{"compound": "zinc blende GaAs", "space_group": "F-43m", "system": "(Li(i)–Si(As)) defect complex, charge 0, C3v symmetry, local vibrational mode: the highest of 4, shared by the defect's Si and Li", "method": "DFT-r2SCAN", "mode kinetic energy fraction on the defect Si": 0.58, "mode kinetic energy fraction on the defect Li": 0.35, "kinetic energy distribution (KED) fraction for one gallium atom 2.37 Å from the defect's silicon": 0.05, "angle of the mode eigenvector to a ⟨111⟩ axis at the defect's silicon atom [deg]": 0}